[DFT (PBEsol)] orthorhombic NbZr3Ga2 in #42 (remark: without LO-TO splitting): highest optical phonon frequency at Γ = 256 cm⁻¹
[DFT (PBEsol)] rhombohedral BaMgAuAg in #160 (remark: without LO-TO splitting): highest optical phonon frequency at Γ = 250 cm⁻¹
[DFT (PBEsol)] monoclinic Ta2Se3 in #11, under biaxial strain of +1.2% in the (100) plane (remark: without LO-TO splitting): highest optical phonon frequency at Γ = 279 cm⁻¹
[DFT (r2SCAN)] rhombohedral ordered CdS0.75Se0.125Te0.125 in #160, uniaxial strain ε = +1% along [0001] (remark: without LO-TO splitting): highest optical phonon frequency at Γ = 289 cm⁻¹
[MACE-MPA-0+D3(BJ) (machine-learned potential)] trigonal Zr3S2Se4 in #156 (remark: without LO-TO splitting): highest optical phonon frequency at Γ = 305 cm⁻¹
[DFT (PBEsol)] Ti2MoAl in Ama2 (remark: without LO-TO splitting): highest optical phonon frequency at Γ = 339 cm⁻¹
[PET-OMAD-S (machine-learned potential)] orthorhombic Be2AsN3 in #36 (remark: without LO-TO splitting): highest optical phonon frequency at Γ = 823 cm⁻¹
[HSE06+D3(BJ)] rhombohedral ordered In0.25Ga0.75Te0.5Se0.5 in #160, under biaxial strain of +0.5% in the (0001) plane (remark: without LO-TO splitting): highest optical phonon frequency at Γ = 299 cm⁻¹